Computed values

compound  space group  system  functional  remark  result
vacancy-compensated Lu-doped Pca2₁ HfO2, Lu on 6.25% of cation sites and vacancies on 1.56% of O sites  -  (111) film at 0% biaxial strain, one quasi-random Hf30Lu2O63 cell, single domain, axis 1 the long one and 3 along the polarization as counted from fluorite  r²SCAN  not checked against measurements  stress-form piezoelectric constant (e33) -1.09 C/m²; stress-form piezoelectric constant (e31) -1.55 C/m²; stress-form piezoelectric constant (e32) -1.32 C/m²; stress-form piezoelectric constant (e15) -0.24 C/m²; stress-form piezoelectric constant (e24) 0.61 C/m²
the second transition state in the aqueous cleavage of the Si-O bond of SiF3-OSiH3 (a cluster model of SiO2) by water  -  4 further explicit waters, in pure water, associative path; at this point: H transfer  B3LYP-D4/C-PCM  -  Si(central)–O(leaving) bond length 1.662 angstrom; magnitude of the imaginary vibrational frequency 466 cm⁻¹
Rh2Si  Pnma  Co2Si-type structure, axes b < a < c, in shear on (010) along [001], other stresses relaxed  r²SCAN  this method missed its lab check; the functionals may not fail in the same way  theoretical shear strength at the first true-stress peak 9.84 GPa; theoretical strength as a fraction of the shear modulus (τth/μ) 0.102
the gas-phase ligand exchange TiCpCl3 + SiH3N(CH3)2 → Ti(N(CH3)2)CpCl2 + SiH3Cl  -  -  PBE0-D3(BJ)//ωB97X-D3(BJ)  not checked against measurements  ΔH of reaction at 298 K 2.8 kJ mol⁻¹
the aqueous cleavage of the Ge-O bond of Ge(OH)3-OH by water  -  3 further explicit waters, in pure water, associative path  r2SCAN-D4/SMD//B3LYP-D4  this method missed its lab check; the change with temperature is unreliable  common logarithm of the transition-state theory (TST) rate per bond per second in pure water at 80 °C 4.8; common logarithm of the transition-state theory (TST) rate per bond per second in pure water at 160 °C 4.5
(10-14) facet of MnCl2  -  reaction Mn* + Cl* + CH3OH(g) → Mn(OCH3)* + HCl(g) at a top Mn atom (originally bonded to 5 Cl), 1.58 nm² cell  ωB97M-V//r2SCAN+rVV10  not checked against measurements  reaction energy of the ligand uptake step 0.46 eV
orthorhombic antimony triselenide  Pnma  substitutional Nb on the Sb site, on the 4c site with 6 Se neighbours at a mean 2.95 Å  DD-RSH-CAM  this charge state isn't settled  nearest-neighbor Nb-Se distance (charge state -2) 2.63 angstrom; Nb displacement from the ideal lattice site, charge state -2 0.13 angstrom; nearest-neighbor Nb-Se distance (charge state -4) 2.73 angstrom; Nb displacement from the ideal lattice site, charge state -4 0.63 angstrom
amorphous SiO2 between Ru(0001) electrodes with 1.1 more O per nm²  -  O atom (bonded to 1 Si at 1.62 Å and 1 Ru at 1.98 Å with an angle of 117°; 3.2 Å from the defect's centre; 1.9 Å into the amorphous SiO2 from the electrode's outer plane) at Si on Ru's site (in the electrode's outer plane) in a stack  r2SCAN ΔSCF  atoms' shifts narrowly missed their lab check; one small model of the interface; the shift's zero is unsure by a few tenths of an eV  O 1s BE shift (reference: mean peak position in defect-free amorphous SiO2, 3–5.5 Å from the metal) -2.82 eV